Simulation summary

Experiment gives HfO2 (P21/c) a band gap of 5.8 eV (monoclinic). According to G₀W₀@PBE, monoclinic HfO2 (P21/c) (on the r2SCAN structure) has a calculated bandgap of 5.94 eV.
Experimentally, Tl6SeI4 (P4/mnc) has a band gap of 1.86 eV. At the r2SCAN, corrected for spin-orbit coupling level, Tl₆SeI₄ (thallium selenide iodide) (P4/mnc) shows a calculated bandgap of 1.65 eV.
At the PBEsol level, ZnEr₂BaO₅ (Pnma) (remark: 4f levels left out) shows a calculated bandgap of 3.07 eV.
At the BLYP level, ZnY₂BaO₅ (Pnma) shows a calculated bandgap of 3.25 eV.